Simulation summary

Within PBEsol+DMFT, FeRhCaP₂ (F222) is found to have a calculated energy gap of 0.00 eV.

A (101̄0) surface slab of Al₃Ga₂IrSc₃ (~12 Å thick, indexed on the ordered crystal's axes, outermost Ga replaced by Si) was studied in r2SCAN, where its calculated energy gap equals 0.00 eV.